Simulation summary

gaseous SiEt(OMe), name: ethyl(methoxo)silicon by binary-encounter-Bethe (BEB) theory on G0W0 levels//ωB97X-D3(BJ) (remark: not checked against measurements) → electron energy at the ionization cross section maximum 70 eV
Cl-Si(100) surface (2×1, 1 Cl on each dimer atom), etch step (*Ge)(*Si)(*SiCl)SiCl + Cl2(g) → (*Si)(*SiCl)SiCl2 + *GeCl (Cl2 breaking the Si-Ge back bond; Ge in place of one of the site's Si neighbours), simulation box with 1.18 nm² in-plane area by rev-vdW-DF2//r2SCAN+rVV10 (remark: not checked against measurements) → initial-state adsorption energy Ead (negative for binding) -0.17 eV, product energy minus the sum of the isolated reactant energies -1.31 eV
reaction Rh(EtCp)(chd)* → Rh(cyclo[C(CHCH3)CHCHCHCH])(chd)* + H* on Rh(211) precovered with 7.9 O per nm², 1.78 nm² cell, chd: 1,3-cyclohexadiene by r2SCAN+rVV10//rev-vdW-DF2 (remark: the same calculation in rev-vdW-DF2 missed its lab check on clean surfaces' barriers; the layer rearranges into a higher form than its reference, and a lower one may exist; the slab's lower magnetic state isn't used; it binds differently on the clean surface) → ETS(covered) − ETS(clean), both relative to the gas phase 2.42 eV
amorphous-phase InGaZnO₄, reaction In-O + HCl → In-Cl + H-O of one molecule with one In-O bond, single typical site, bond length 2.2 Å, first shell of target In: 5 O, of leaving O: 2 Zn and 2 In, angles to the bond at O: 103°, 104°, 105° by PBE0-D3(BJ) on r2SCAN+rVV10 geometries (remark: the same calculation in r2SCAN+rVV10 missed its lab check on reaction energies; a learned potential made the glass; other bonds change too; the search is unsure in glasses with a metal; the molecule falls apart with no barrier) → reaction energy ΔE referenced to the isolated molecule and the bare glass, negative if favorable 0.81 eV